TaAl2CaS6 in P2/m
functional: r2SCAN+rVV10
theoretical bandgap energy: 0.2 eV

TaFeAcSrO6 in P1
functional: r2SCAN+U
modulus of rigidity: 39 GPa
Young's modulus (Y): 107 GPa